First-principles data

Cu₄Hg₂Ge₂Te₃S₅ (Pm)
functional: SG4
remark: doubtful: it includes the strain energy of another functional's geometry
enthalpy of mixing ΔH_mix from the Pmn21 end members Cu₂HgGeS₄ and Cu₂HgGeTe₄: 38.02 meV atom⁻¹

Cu₂HgGeTe₂S₂ (Pmn2₁)
functional: PBEsol
enthalpy of mixing ΔH_mix from the Pmn21 end members Cu₂HgGeS₄ and Cu₂HgGeTe₄: 33.38 meV atom⁻¹